Simulation summary

Within r2SCAN+rVV10, a surface Zr atom (bonded to 6 O, and to F of the adsorbate; 1.6 Å below the adsorbate-free surface's top heavy atom) beside intact adsorbed CHF3 on ZrO2(-111) (monoclinic, hydroxylated, bridging OH at 4.5 nm⁻²) (coverage 0.75 per nm²) is found to have a shortest bond length Zr-O of 1.99 Å, a longest bond length Zr-O of 2.32 Å and a bond length Zr-F (to the adsorbate) of 2.58 Å.